First-principles data

compound & symmetry & system & theory & remark & result \\
\hline
Ba$_2$SrCa$_7$Mg$_2$ & I4mm, no. 107 & - & HSEsol+SOC & - & DOS within ~0.4 eV of E$_F$ 0.893 states/eV per atom \\
BeHg$_3$S$_4$ & I$\bar{4}$2m, no. 121 & ε$_{biax}$ = +1% in the (001) plane, all other strains zero & DFT-PBEsol & - & direction-averaged in-plane stress σ$_{ip}$ (positive for tension) 1.405 GPa \\
CdAgBi & P6$_3$mc, no. 186 & - & DFT-r2SCAN & - & lowest optical phonon frequency at Γ (imaginary shown as negative) 35.16 cm-1 \\
GaBNP & P3m1, no. 156 & under an applied pressure of 4 GPa & DFT-r2SCAN & - & volume 11.5 A^3/atom \\
MgGeN$_2$ (magnesium germanium nitride) & R$\bar{3}$m, no. 166 & uniaxial strain ∥ [11$\bar{2}$0]: +1% & DFT-PBEsol & - & lowest optical phonon frequency at Γ (imaginary shown as negative) 204.8 cm-1; lattice thermal conductivity perpendicular to the c axis at 300 K 18.30 W m⁻¹ K⁻¹; orientation-averaged phonon thermal conductivity at 300 K for isotopically pure material 17.70 W m⁻¹ K⁻¹ \\
LaCO3F & P-62m & +2.4% shear strain between [0001] and [11-20] & DFT-HSE06 & - & calculated minimum direct energy gap 7.032 eV \\
LaBiO$_2$Te & I4mm, no. 107 & - & DFT-PBEsol & - & c$_{13}$ 43.75 GPa; c$_{33}$ 97.49 GPa; c$_{44}$ 21.50 GPa; ν$_H$ 0.302; polycrystalline longitudinal sound velocity 3.808 km/s; transverse sound velocity v$_t$ of the polycrystalline aggregate 2.028 km/s \\
CaC2-type barium dioxide & - & uniaxial strain ∥ [110]: -1.5% & DFT (LDA) & - & elastic strain energy 2.142 meV per atom; uniaxial stress (tension positive) -3.038 GPa \\
L12 TaRh3 & Pm-3m & +1.2% uniaxial strain along [001] & HISS+SOC & without LO-TO splitting & ω$_{max}$(Γ) 255 cm-1 \\
FeI4 & Cmmm & - & DFT (LDA) & - & net magnetization 0.00 μB/atom \\
ordered AlAs$_{0.4}$Sb$_{0.6}$ & R3m, no. 160 & lattice fixed to that of Ga$_5$As$_2$Sb$_3$ & GW (G0W0 from r²SCAN) & - & calculated band gap 1.43 eV \\
CaAl$_4$As$_4$Se & R3m, no. 160 & - & TASK & - & hole effective mass (harmonic mean over directions) 0.434 m0 \\